First-principles data

Crystal	Symmetry	System	Method	Calculated band gap [eV]	measured
hcp Al	P63/mmc	(10-10) surface, 9.8 Å film	r2SCAN meta-GGA	0.0	bulk Al (Fm-3m): band gap = 0 eV (a metal, no gap)
GeC	R$\bar{3}$m	-	DFT (PBE)	0.5	-